| Crystal | Symmetry | Method | Density ρ [g/cm^3] | E_hull (compound itself excluded from the hull) [meV atom⁻¹] | Cohesive energy Ec [eV atom⁻¹] | experimental value |
|---|---|---|---|---|---|---|
| zircon-type LuO4P | - | r2SCAN | 6.52 | -177 | 6.44 | density = 6.53 g/cm³ |
| CaGeNa2O4 | P2_13, no. 198 | r2SCAN | 3.31 | 111 | 4.60 | - |